formula	system	theory	remark	E_seg(8→1) (negative = favourable) [eV]	energy change on moving the substituent from the eighth atomic layer to the second (negative if favourable) [eV]	energy of the substituent in layer 3 relative to layer 8 (negative if favourable) [eV]	E_seg, L8 → L4 (negative if favorable) [eV]
H-covered Si(111)	neutral Pb atom on Si's site, 1.15 nm² cell	HSE06-D3(BJ)//r2SCAN+rVV10	r2SCAN+rVV10 missed its lab check	0.22	0.00	-0.10	-0.02